{"compound": "M-type LuTaO4", "method": "r²SCAN", "net magnetization [μB per atom]": 0.0}
{"compound": "Rb2LiVSe4", "space_group": "Fddd", "method": "GGA-PBE", "net magnetization [μB per atom]": 0.0}
{"compound": "LiFe5O8", "space_group": "R3m", "method": "HSE", "net magnetization [μB per atom]": 0.7, "expt.": "Li0.5Fe2.5O4 (alloy, spinel): saturation moment per atom 0.357 μB"}
{"compound": "V3NF3", "space_group": "P-4m2", "method": "r²SCAN+U", "net magnetization [μB per atom]": 0.0}
{"compound": "TlCaF3", "space_group": "Pm-3m", "method": "HSE", "net magnetization [μB per atom]": 0.0}
{"compound": "CaGeOsO5", "space_group": "C2/c", "method": "GGA-PBEsol", "net magnetization [μB per atom]": 0.0}
{"compound": "Ba2Co2Al2F3", "space_group": "P4/nmm", "method": "r²SCAN", "net magnetization [μB per atom]": 0.0}
{"compound": "NbBe2C2", "space_group": "P-3m1", "method": "r²SCAN", "net magnetization [μB per atom]": 0.0}
{"compound": "Eu(OH)Cl", "space_group": "P63mc", "method": "GGA-PBE", "net magnetization [μB per atom]": 1.8}
{"compound": "CsBeCl3", "space_group": "R-3c", "method": "r²SCAN+rVV10", "net magnetization [μB per atom]": 0.0}
{"compound": "Zr5AlSn3", "space_group": "P6_3/mcm", "method": "GGA-PBE", "net magnetization [μB per atom]": 0.0}
{"compound": "KBF4", "space_group": "P6_222", "method": "GGA-PBE", "net magnetization [μB per atom]": 0.0}